Computed values

With r2SCAN, we obtain for hexagonal SnO2 [P6222] a heat of formation of -1.4 eV atom⁻¹. Experimentally, SnO2 (cassiterite, P42/mnm) has a formation enthalpy of -581 kJ/mol (298 K).